Si vacancy near the SiO2/relaxed Si0.25Ge0.75(001) interface, 8.0 Å into the Si0.25Ge0.75 from interface 1, at a site bonded to 3 Ge + 1 Si | TASK (remark: one site in one model; one charge is only metastable; includes a wider rearrangement of the stack; the carrier is trapped on other atoms nearby; not converged with the cell's size; the same calculation in HSE06 missed its lab check) | +1/0 trap level above the Si0.25Ge0.75 valence band edge -0.21 eV